{"formula": "Hf₉N₁₀H₂", "sg": "P-1", "xc": "r²SCAN", "volume [Å³/atom]": 11.2}